Simulation summary

According to DFT-LDA, the (100) surface of Ca2Zr3O8 (C2/m) (10.5 Å film) has an E_vac − E_CBM of 0.5 eV.
At the v2-sregTM level, SrLa2Ag (No. 99) shows an electronic DOS in a window of about ±0.2 eV centered on the Fermi energy of 1.318 states/eV per atom.
According to MACE-MPA-0 (machine-learned potential), a neutral vacancy on the Te sublattice (VTe) (next to 2 Cd and 2 Mg) in Mg2Cd3Se2Te3 (No. 44) (30-atom supercell, referenced to the pure elements) has an E_form of 2.8 eV.
At the DFT (PBEsol) level, CuGePS (No. 160) (remark: without LO-TO splitting) shows an ω_max(Γ) of 397 cm-1.